First-principles data

HfPtZn (Cmcm, no. 63) by r2SCAN -> net magnetization 0.00 Bohr magnetons per atom
IrCuBe2 (P4/mmm, no. 123) by phonons alone in PBEsol, at 300 K -> electron mean free path at 300 K 17.9 nm
Hf6AlPb2 (P-62m, no. 189) by r2SCAN+rVV10 -> ΔH_f -0.24 eV atom⁻¹
BaCdGa (P-6m2, no. 187) by r2SCAN+rVV10 -> net magnetization 0.00 Bohr magnetons per atom
Ba3Pb6As4S15 (R3m, no. 160) by r2SCAN+rVV10 -> net magnetization 0.00 Bohr magnetons per atom
ZrTiInC (P-6m2, no. 187) by PBEsol -> net magnetization 0.00 Bohr magnetons per atom
AcPt2 (P6/mmm), wavelength: 633, thickness: 10 by PBE -> minimum principal-axis plasma energy ħω_p,min 3.60 eV, optical reflectivity at a wavelength of 633 nm 53 %, plasmonic quality factor −ε_1/ε_2 at 633 nm 0.00, lightness L* 79, a* -2, yellowness (b*) 2
Ca3La2Ge3O12 (Ia-3d, no. 230) by r2SCAN -> ΔH_f -2.80 eV atom⁻¹
Os2MnAl (Fm-3m, no. 225) by r2SCAN -> density 14.48 g/cm³, E_coh 6.09 eV atom⁻¹, N(E_F) 0.36 per eV per atom
Sc2(CN2)3 (P6322, no. 182) by DD-r2SCANH -> smallest vertical gap relative to the band gap E_g, both from DD-r2SCANH 0.08 eV
ThIrAs (P63/mmc, no. 194) by PBE -> volume 21.3 Å³ per atom
ordered KBr0.5Cl2.5 (R-3m, no. 166) by HSE06, on the structure from r2SCAN+rVV10, of the electrons alone, at long wavelengths -> Δn (HSE06) 0.692, n_HSE06 1.817